First-principles data

rev-vdW-DF2 run on O2 adsorbed on Ru(10-15) precovered with 1.2 dmbd per nm², 1.69 nm² cell, dmbd: 2,3-dimethylbutadiene (remark: an adsorbed state may be short-lived; it may split as it lands) finished: shortest bond from adsorbate O to surface Ru = 1.93 Å, O-O bond length within the adsorbate = 1.45 Å